DFT results

[r2SCAN] Al4FeGe2Th2 (I4/mmm): density = 7.16 g/cm³, energy above competing phases = 7 meV/atom, cohesive energy = 4.81 eV/atom, states at Fermi level = 0.39 per eV per atom
[r2SCAN] IrSb (P63/mmc): density = 13.34 g/cm³, energy above competing phases = 95 meV/atom, cohesive energy = 5.07 eV/atom, states at Fermi level = 0.45 per eV per atom
[HSE06+D3] SnMoO2 (C2/m): density = 7.24 g/cm³, energy above competing phases = 173 meV/atom
[r2SCAN+rVV10] BaGe2Mg2 (I4/mmm): density = 4.50 g/cm³, energy above competing phases = -14 meV/atom, cohesive energy = 3.37 eV/atom, states at Fermi level = 0.18 per eV per atom